Formula & System & Functional & Remark & Binding energy of H relative to interstitial H at 5.8 Å into the amorphous HfO2, positive for bound, EF at the a-HfO2 CBM [eV] \\
\hline
missing O atom with H added, near the boundary of amorphous HfO2 on amorphous Al2O3 & 0.1 Å into the amorphous Al2O3 from interface 1 & hybrid DFT (HSE06) & one site in one model; not checked against measurements & 0.18 \\